Calculated properties

gas-phase reaction Co(mmp)2 → Co(mmp) + mmp, mmp: 1-methoxy-2-methyl-2-propoxo by PBE0-D3(BJ) (remark: not checked against measurements; a ground state's spin is unsure) => ΔH_diss(298 K) of the bond 433.8 kJ/mol, reaction entropy ΔSr (298 K, 1 bar) 211 J/(mol K)
the aqueous oxidation of the Si-Si bond of SiH2(OH)-SiH2BH3⁻ (a cluster model of boron-doped silicon) by HO2⁻, 3 further explicit waters, etchant at 1 mol/L, multistep oxidation by r2SCAN-D4/SMD//B3LYP-D4 (remark: this method missed its lab check; continuum solvation is poor at so high a charge) => Gibbs free energy barrier at 25 °C (largest rise from the reactants or any preceding minimum) 32.3 kJ/mol, log10 of the pseudo-first-order Eyring rate constant per bond in s⁻¹ at 25 °C and 1 mol/L etchant 7.1